{"formula": "(101)-oriented α-cristobalite SiO₂ with a single-silanol surface concentration of 4.9 × 10¹⁴ cm⁻²", "case": "O atom (in C5H12CuNO; bonded to C and Cu; accepting an H bond from O) of the adsorbed product of the step O-H* + Cu(dmap)2 → O-Cu(dmap)* + Hdmap (dmap = 1-dimethylamino-2-propoxo), adsorption density 0.61 nm⁻²", "xc": "PBEsol ΔSCF on r2SCAN+rVV10 geometries", "remark": "its lab check passed, but had no case like this; the product may have lower forms", "core-level O 1s binding energy (from the vacuum level of the adsorbate-free surface, calibrated to one measured line) [eV]": 537.21, "core-level O 1s binding-energy shift (relative to the substrate's own line) [eV]": -0.73}